Calculated properties

Task: estimate the HSE06 result for the La2CrO6(20-1) surface (No. 15) (terminated by 2 O over O, from the bulk band edges).
Answer: IP 7.3 eV

Task: estimate the HSE06 result for the (110) surface of ZnP2 (Pna21) (ending in Zn over ZnP2, from the bulk band edges).
Answer: IP 5.4 eV

Q: What does HSE06 give for the V_In defect in pyrochlore In2Ge2O7?
A: The trap level Et − Ev (3+/2+) is 0.49 eV, the trap depth Ec − Et (3+/2+) is 2.60 eV, the trap level Et − Ev (0/3-) is 1.30 eV and the trap depth Ec − Et (0/3-) is 1.78 eV.

Q: What does HSE06 give for the C12H8Cl2CoN4S2(110) surface (No. 2) (terminated by half a layer of H over H, from the bulk band edges)?
A: The electron affinity χ is 2.8 eV.

Task: estimate the r2SCAN with HSE06 band edges result for the Si_P defect in chalcopyrite CdSiP2.
Answer: zero-phonon transition energy for electron capture by the q = 0 defect 1.19 eV, E_rel (e⁻ capture at q = 0) 0.17 eV, mean phonon energy ħω for electron capture at q = 0 35 meV, lower bound on the electron–phonon coupling strength (Huang–Rhys S) for electron capture at defect charge 0 4.9, classical barrier for electron capture by multiphonon emission at a center of charge 0 1.54 eV and emission peak energy for radiative electron capture in charge state 0 1.02 eV

Q: What does HSE06 give for the (Cd_Ga + S_P) complex in GaP (remark: shallow levels aren't counted)?
A: The only stable charge state is 0 e.

Q: What does r2SCAN+rVV10 with HSE06 band edges give for S on O's site in C18H15CrNO3 (P-1) (site 2i at 0.41 0.1 0.03, in equilibrium with the phases into which the crystal would decompose)?
A: The ΔHf (EF = E_VBM + Eg/2) is 0.96 eV.

Task: estimate the HSE06 result for Ra(NH3)2(BH4)2 (No. 30).
Answer: theoretical monolayer bandgap Eg 6.66 eV